Simulation summary

At the transition-state theory on optB88-vdW//r²SCAN+rVV10 (no better than guessing on published processes) level, the initial uptake of trichloro(cyclopentadienyl)hafnium with no inhibitor on clean Cu(111) vs. SiOCH modelled as methylated a-SiO2 with 2.8 Si-CH3/nm² and 1.4 OH/nm² (precursor at 10 Pa) (remark: r2SCAN+rVV10 missed its lab check on sticking probabilities; first steps on ideal surfaces, not a film's selectivity; one patch of a glass that a learned potential made; the limits are for a further step that takes 1 s or no time; the slab may have a lower form; this approach missed its lab check on selectivity) shows a lower bound on log10(r_uptake on Cu(111) / r_uptake on SiOCH) at 150 °C of -8.5, a lower bound on log10(r_uptake on Cu(111) / r_uptake on SiOCH) at 250 °C of -9.3, a lower bound on log10(r_uptake on Cu(111) / r_uptake on SiOCH) at 350 °C of -9.7, a maximum log10 ratio of uptake rates, Cu(111) over SiOCH, at 150 °C (upper bound) of 0.4, a maximum log10 ratio of uptake rates, Cu(111) over SiOCH, at 250 °C (upper bound) of 1.0 and a maximum log10 ratio of uptake rates, Cu(111) over SiOCH, at 350 °C (upper bound) of 1.2.